Computed values

Zn8Ge [I4/mmm]
functional: PBEsol
lowest optical phonon frequency at Γ (imaginary shown as negative): 65.91 cm-1

Lu2BiO2 [I4/mmm]
functional: HSE06
lowest optical phonon frequency at Γ (imaginary shown as negative): 48.89 cm-1

WCu8 [I4/mmm]
functional: PBEsol
lowest optical phonon frequency at Γ (imaginary shown as negative): 112.8 cm-1

Sc6P2SbAs3 [Cm]
functional: PET-OMat-S (machine-learned potential)
lowest optical phonon frequency at Γ (imaginary shown as negative): 99.78 cm-1

Lu3O [P6322]
functional: SevenNet-l3i5 (machine-learned potential)
lowest optical phonon frequency at Γ (imaginary shown as negative): 41.69 cm-1

MoAu2 [P6/mmm]
functional: MACE-MPA-0 (machine-learned potential)
lowest optical phonon frequency at Γ (imaginary shown as negative): 36.21 cm-1

Pb4TiRuO8 [Cmmm]
functional: MACE-MPA-0 (machine-learned potential)
lowest optical phonon frequency at Γ (imaginary shown as negative): -78.58 cm-1

Cu2AlGaSSe3 [P1]
functional: PBEsol
lowest optical phonon frequency at Γ (imaginary shown as negative): 63.98 cm-1

Zn5Ir6Al [Immm]
functional: PBEsol
lowest optical phonon frequency at Γ (imaginary shown as negative): 49.61 cm-1

CrAu3 [I4/mmm]
functional: SevenNet-l3i5 (machine-learned potential)
lowest optical phonon frequency at Γ (imaginary shown as negative): 10.61 cm-1

NaCl-type LuBi, -1.5% uniaxial strain along [001], other dimensions held
functional: PET-OMAD-S (machine-learned potential)
lowest optical phonon frequency at Γ (imaginary shown as negative): 97.42 cm-1

LaNiAs2 [P4/nmm]
functional: MACE-MPA-0 (machine-learned potential)
lowest optical phonon frequency at Γ (imaginary shown as negative): -137.2 cm-1